Compound & Space group & Case & Method & Result \\
\hline
Nb$_{3}$Ti$_{6}$CuO$_{20}$ & C2 & - & HSE06 hybrid DFT & magnetic moment 0.00 Bohr magnetons per atom \\
yttrium oxytelluride (Y$_{2}$O$_{2}$Te) & C2/c & temperature: 300 & HSE06 hybrid DFT & lattice thermal conductivity along the most conductive direction at room temperature from the Boltzmann transport equation with HSE06 6.81 W/(m K); isotopically pure mean κ$_{L}$ at room temperature (HSE06, BTE) 5.18 W/(m K); relative weight of the four-phonon channel in the scattering of phonons that carry heat, from HSE06-based Boltzmann transport at room temperature 7.7 %; mean free path above which phonons carry half of the heat at room temperature (Boltzmann transport, HSE06) 8.8 nm; κ$_{L}$ along a at room temperature (HSE06, BTE) 2.82 W/(m K); bb component of the lattice thermal conductivity tensor at room temperature (BTE with HSE06 force constants) 6.81 W/(m K) \\